r2SCAN+U run on Sr₃MnFeO₇ [I4mm] finished: elastic constant C11 = 268 GPa, elastic constant C12 = 80.5 GPa, elastic constant C13 = 88.0 GPa, elastic constant C33 = 252 GPa, elastic constant C44 = 81.1 GPa, elastic constant C66 = 105 GPa
r2SCAN+rVV10 run on C₂H₄K₂N₂O₅ [P2₁/c] finished: elastic constant C11 = 27.7 GPa, elastic constant C12 = 17.7 GPa, elastic constant C13 = 20.6 GPa, elastic constant C22 = 63.5 GPa, elastic constant C23 = 17.2 GPa, elastic constant C33 = 33.9 GPa
r2SCAN+rVV10 run on C₅H₁₆Cl₂O₉P₂Zn [P-1] finished: elastic constant C24 = 3.5 GPa, elastic constant C25 = 3.9 GPa, elastic constant C26 = 1.4 GPa, elastic constant C34 = -3.9 GPa, elastic constant C35 = -0.2 GPa, elastic constant C36 = 2.2 GPa
r2SCAN run on NaPrO₂ [I4₁/amd] finished: elastic constant C11 = 187 GPa, elastic constant C12 = 101 GPa, elastic constant C13 = 66.1 GPa, elastic constant C33 = 79.9 GPa, elastic constant C44 = 46.2 GPa, elastic constant C66 = 61.2 GPa